First-principles data

transition-state theory on rev-vdW-DF2//r2SCAN+rVV10 (no better than guessing on published processes) run on bare Cu(111) as against amorphous SiO2 with 4.1 × 10¹⁴ OH/cm², initial uptake of tetrakis(tert-butoxo)hafnium after the inhibitor butylphosphonic acid (100 Pa; a layer with a one-molecule gap in each cell wherever it stays), precursor at 10 Pa (remark: this method missed its lab check on sticking probabilities; first steps on ideal surfaces, not a film's selectivity; one patch of a glass that a learned potential made; the limits are for a further step that takes 1 s or no time; the slab has a lower form; this approach missed its lab check on selectivity; uptake on Cu(111) is rough; uptake on SiO2 may be too high) finished: lower limit of log10 of the uptake-rate ratio Cu(111)/SiO2 at 150 °C = -42.4, lower limit of log10 of the uptake-rate ratio Cu(111)/SiO2 at 250 °C = -36.1, lower limit of log10 of the uptake-rate ratio Cu(111)/SiO2 at 350 °C = -31.7, upper limit of log10 of the uptake rate on Cu(111) over that on SiO2 at 150 °C = -38.4, upper limit of log10 of the uptake rate on Cu(111) over that on SiO2 at 250 °C = -32.6, upper limit of log10 of the uptake rate on Cu(111) over that on SiO2 at 350 °C = -28.6